Computed values

We ran DFT (PBEsol) on ordered Ba$_{0.5}$Sr$_{0.5}$SnTe$_{2}$ (No. 10) and found that its effective mass of electrons is 0.19 m₀.
We ran N12 on the Pd-Pt-Ag-Al compound PdPtAgAl (No. 139) and found that its formation energy per atom is -0.6 eV per atom.
We ran DFT (PBEsol) on FrCs5H2F4 (C2/m) and found that its formation energy per atom is -1.8 eV per atom.
When FeSi$_{4}$ (iron silicide) (No. 69) is calculated with HSE12, the volume per atom is 14 Å³/atom.